Calculated properties

Formula; System; Functional; Remark; Result
In/Nb co-substituted Pca2₁ ZrO2 (In on 3.12% of cation sites, Nb on 3.12% of cation sites); zero stress, one Zr30InNbO64 SQS supercell, coherent switching, oxygen moving across the cation planes, Pbcm pathway; HSE06 on r2SCAN+rVV10 geometries; -; computed bandgap (at the transition state) 4.80 eV
polar orthorhombic (Pca21) ZrO2 with Sn on 6.25% of the cation sites; stress-free, one quasi-random Zr30Sn2O64 cell, lowest unconstrained path found for polarization reversal in 32 formula units; HSE06 on r2SCAN+rVV10 geometries; the saddle is unconfirmed; computed bandgap (at the transition state) 5.59 eV
wurtzite AlN with Si on 8.33% of the cation sites and C on 8.33% of the anion sites; stress-free, one quasi-random Al44Si4C4N44 cell; PBEsol; the same calculation in HSE06 missed its lab check; computed bandgap (counting any defect levels) 3.56 eV
Pca2₁ Hf0.5Zr0.5O2 with 6.25% Gd on cation sites, compensated by vacancies on 1.56% of O sites; film orientation (111), -3% biaxial strain, Hf15Zr15Gd2O63 simulation cell, one quasi-random structure; PBEsol; "not checked against measurements; 4f levels left out"; computed bandgap (counting any defect levels) 3.34 eV
rock-salt-structured MgO with Mg-site Be substitution (4 in 16 f.u.); (001) thin film with 0% in-plane biaxial strain, single quasirandom configuration, P1 space group; DD-PBE0 on r2SCAN+rVV10 geometries; not checked against measurements; computed bandgap 7.90 eV
Mg-Zr co-doped wurtzite AlN with 16.7% Mg and 16.7% Zr on the cation sites; stress-free, one Al32Mg8Zr8N48 SQS, homogeneous ferroelectric reversal along the path through the layered-hexagonal nonpolar reference; HSE06 on r2SCAN+rVV10 geometries; -; computed bandgap (at the transition state) 1.96 eV
Sn-doped monoclinic HfO2 (P21/c) with 25% of cation sites substituted; 0 GPa, Hf24Sn8O64 quasirandom supercell, single configuration; HSE06; not checked against measurements; computed bandgap (counting any defect levels) 5.03 eV
antiparallel PtS2/H-MoTe2 heterobilayer with AbA BaC stacking (PtS2 on top); stacking listed bottom to top, anions in uppercase, layers strained to a common in-plane lattice constant; HSE06 on r2SCAN+rVV10 geometries; not checked against measurements; computed bandgap 1.01 eV
polar orthorhombic (Pca21) Hf0.5Zr0.5O2 with Ce on 6.25% of the cation sites; (001) film at +2% biaxial strain, one quasi-random Hf15Zr15Ce2O64 cell; r2SCAN+rVV10; not checked against measurements; computed bandgap (counting any defect levels) 2.27 eV
SnSe2 (top)/GaSe (bottom) bilayer with antiparallel alignment and AbbA CbA stacking; stacking listed bottom to top, anions in uppercase, layers strained to a common in-plane lattice constant; HSE06 on r2SCAN+rVV10 geometries; not checked against measurements; computed bandgap 1.16 eV
Pca2₁ Hf0.5Zr0.5O2 with 6.25% Al on cation sites, compensated by vacancies on 1.56% of O sites; (001) film, in-plane biaxial strain -2%, a single quasi-random Hf15Zr15Al2O63 configuration, best (lowest) unconstrained path found for reversing P in 32 f.u.; HSE06 on r2SCAN+rVV10 geometries; -; computed bandgap (at the transition state) 5.07 eV
cell of 8 TiO2 units in the α-PbO2 structure with 2 Ti exchanged for Y and 2 O for Cl; lowest-energy arrangement identified, zero stress, space group P-1; HSE06 on r2SCAN+rVV10 geometries; "not checked against measurements; the α-PbO2-type cell is probably only metastable; the α-PbO2-type cell is partly reconstructed; the α-PbO2-type cell's phonons weren't tested"; computed bandgap 4.37 eV